{"compound": "a free-standing (11-20) film of 6 cation layers cut from α (corundum, R-3c) Ga2O3", "system": "indexed on a 5.0 × 5.0 × 13.4 Å cell, with 4 H2O taken up on each face per 39 Å² cell", "method": "r2SCAN+rVV10", "remark": "not checked against measurements; some molecules are loosely bound and turn easily; sensitive to the arrangement of H; the k-mesh can miss a band edge", "ionisation energy (face with the higher vacuum level) [eV]": 7.28, "ionisation energy (face with the lower vacuum level) [eV]": 7.25, "electron affinity (face with the higher vacuum level) [eV]": 3.52, "electron affinity (face with the lower vacuum level) [eV]": 3.49, "calculated band gap (counting any surface states) [eV]": 3.76}
{"compound": "isolated slab with 5 metal-atom layers built from bulk P21/c ZrO2 in the (-111) orientation", "system": "3 H2O(ads) per side per cell, cell area 44 Å²", "method": "one-shot HSE06 on r2SCAN+rVV10 orbitals and geometries", "remark": "not checked against measurements; sensitive to the arrangement of H; the k-mesh can miss a band edge", "ionisation energy (mean of both faces) [eV]": 6.96, "electron affinity (mean of both faces) [eV]": 1.56, "calculated band gap (counting any surface states) [eV]": 5.41}